Computed values

We ran r2SCAN+rVV10 on Fe4Pt2Pd3 in C2/m (remark: doubtful: it includes the strain energy of another functional's geometry) and found that its enthalpy of formation is -0.21 eV atom⁻¹.
We ran PBEsol on V3WO8 in Immm and found that its enthalpy of formation is -2.38 eV atom⁻¹.
We ran PBEsol on VCoSi in P63mc and found that its enthalpy of formation is -0.57 eV atom⁻¹.
We ran r2SCAN on RhPt2Ni5 in I4/mmm and found that its enthalpy of formation is -0.07 eV atom⁻¹.
When YRh4Ge2 in P42/mnm is calculated with HSE06 (remark: doubtful: it includes the strain energy of another functional's geometry), the enthalpy of formation is -0.87 eV atom⁻¹.
We ran LDA on L21 TaNi2Ga (remark: doubtful: it includes the strain energy of another functional's geometry) and found that its enthalpy of formation is -0.40 eV atom⁻¹.
When AgZnGaSe3 in Cm is calculated with HSE06, the enthalpy of formation is -0.66 eV atom⁻¹.
When CuGaSeTe in I212121 is calculated with PET-OMat-S (machine-learned potential), the enthalpy of formation is -0.36 eV atom⁻¹.
When TaFeCo2As2 in Pmc21 is calculated with r2SCAN, the enthalpy of formation is -0.23 eV atom⁻¹.
When NbV3S12 in P1 is calculated with MACE-MPA-0 (machine-learned potential) (remark: doubtful: it includes the strain energy of another functional's geometry), the enthalpy of formation is -0.61 eV atom⁻¹.
We ran PBEsol on In3Al2BAs6 in Cm and found that its enthalpy of formation is -0.11 eV atom⁻¹.
When Lu3In5 in Cmmm is calculated with PBEsol, the enthalpy of formation is -0.41 eV atom⁻¹.
We ran BEEF-vdW on Ti8FeCo3In4 in P1 (remark: doubtful: it includes the strain energy of another functional's geometry) and found that its enthalpy of formation is -0.21 eV atom⁻¹.
We ran r2SCAN+rVV10 on TaCo2Te3 in P21/m and found that its enthalpy of formation is -0.26 eV atom⁻¹.
When ZrVSb in I4/mmm is calculated with r2SCAN-L (remark: doubtful: it includes the strain energy of another functional's geometry), the enthalpy of formation is -0.47 eV atom⁻¹.
We ran OFR2 on Ta6C5N in Amm2 (remark: doubtful: it includes the strain energy of another functional's geometry) and found that its enthalpy of formation is -0.44 eV atom⁻¹.
When cobalt phosphoselenide (CoPSe) in P21/c is calculated with HSE06 (remark: doubtful: it includes the strain energy of another functional's geometry), the enthalpy of formation is -0.49 eV atom⁻¹.
When Cr2Pd5Pt in I4/mmm is calculated with r2SCAN (remark: not the ground state), the enthalpy of formation is -0.18 eV atom⁻¹.
We ran MACE-MPA-0 (machine-learned potential) on ScRuCoP2 in I-4m2 and found that its enthalpy of formation is -0.94 eV atom⁻¹.
We ran rev-vdW-DF2 on TiMo8 in I4/mmm (remark: doubtful: it includes the strain energy of another functional's geometry) and found that its enthalpy of formation is -0.09 eV atom⁻¹.
When Ba2CuAgNi2F12 in C2 is calculated with MS0 (remark: doubtful: it includes the strain energy of another functional's geometry), the enthalpy of formation is -2.51 eV atom⁻¹.
We ran r2SCAN on Sr2La2MgIn3 in R3m and found that its enthalpy of formation is -0.47 eV atom⁻¹.
We ran r2SCAN on NaAuI3 in C2/m and found that its enthalpy of formation is -0.76 eV atom⁻¹.
We ran HSE06 on Cd4ZnS4Te in Imm2 and found that its enthalpy of formation is -0.74 eV atom⁻¹.
When Ir2NiO6 in P42/mnm is calculated with LDA (remark: doubtful: it includes the strain energy of another functional's geometry), the enthalpy of formation is -1.21 eV atom⁻¹.
We ran r2SCAN on CdHg4S5 in Cm and found that its enthalpy of formation is -0.35 eV atom⁻¹.
When LaNiN in P42/mmc is calculated with MACE-MPA-0 (machine-learned potential), the enthalpy of formation is -0.89 eV atom⁻¹.
We ran r2SCAN+SOC on Y4Ag2ZnAl in R-3m (remark: doubtful: it includes the strain energy of another functional's geometry) and found that its enthalpy of formation is -0.38 eV atom⁻¹.
When KOsOCl4 in C2/m is calculated with rVV10, the enthalpy of formation is -1.24 eV atom⁻¹.
We ran r2SCAN on TiIrAu in C2/m and found that its enthalpy of formation is -0.59 eV atom⁻¹.
When VB3 in C2/m is calculated with r2SCAN+rVV10, the enthalpy of formation is -0.56 eV atom⁻¹.
When Hf6CrSnPb in P-6 is calculated with LDA (remark: doubtful: it includes the strain energy of another functional's geometry), the enthalpy of formation is -0.19 eV atom⁻¹.